r²SCAN+rVV10 gives the band of the rock of CH3 bonded to C (mixed with the C-O stretch of O bonded to Al and C; the 2nd highest in wavenumber of 3 such; one mode per cell) at the reacting site after the step O-SiMe3* + AlMe2(OiPr) → O-AlMe(OiPr)* + SiMe4 (earlier: SiMe3(NMe2) binds at O-H and loses NMe2 as HNMe2) on Q³ α-cristobalite SiO₂(101) surface (4.9 SiOH nm⁻²) (1.6 nm² cell) (remark: the product may have lower forms) a share of the assigned vibration in the band of 51 %.